CeB6 (space group Pm-3m), (111) surface, 4.7 Å film; r²SCAN (remark: doubtful: it includes the strain energy of another functional's geometry); surface energy σ: 1.61 J/m²
NbNO (space group I41md), (100) surface, 5.9 Å film; SevenNet-l3i5 (machine-learned potential); surface energy σ: 0.72 J/m²
K2Te (space group Fm-3m), (111) surface, 9.5 Å film; PBE; surface energy σ: 0.14 J/m²
CSiZr2 (space group #26), (0 1 0)-oriented surface, 5.0 Å film; r²SCAN; surface energy σ: 2.13 J/m²
AlGaP2 (space group #115), (1 0 0)-oriented surface, 5.8 Å film; PBE; surface energy σ: 0.88 J/m²
hexagonal Laves phase Cr2Hf, (10-10)-oriented surface, 4.3 Å film; MACE-MPA-0 (machine-learned potential); surface energy σ: 2.26 J/m²
4H-Ag (space group P63/mmc), (0001) surface, 7.0 Å film; PBE+D2 (remark: doubtful: it includes the strain energy of another functional's geometry); surface energy σ: 1.39 J/m²; vs experimental value: Ag (Fm-3m): mean surface energy 1.14 J/m²
GeO4Si (space group #18), (0 1 0)-oriented surface, 4.7 Å film; PBEsol (remark: doubtful: it includes the strain energy of another functional's geometry); surface energy σ: 0.81 J/m²
B2 cobalt aluminide (space group #221), (1 1 0)-oriented surface, 5.9 Å film; WC (remark: doubtful: it includes the strain energy of another functional's geometry); surface energy σ: 2.40 J/m²
AlAsGaN (space group #160), (11-20)-oriented surface, 3.5 Å film; PW91 (remark: doubtful: it includes the strain energy of another functional's geometry); surface energy σ: 0.12 J/m²
CeGeNi2Si (space group #107), (1 0 0)-oriented surface, 6.1 Å film; PBE; surface energy σ: 1.56 J/m²
Ag2GeS3 (space group Cmc21), (100) surface, 5.8 Å film; LAK (remark: doubtful: it includes the strain energy of another functional's geometry); surface energy σ: 0.23 J/m²